With DFT-PBEsol, we obtain for Y2Co4SiGe in Amm2 (1 + 1 superlattice) an average distance from Ge to its 5 nearest neighbors of 2.333 Å.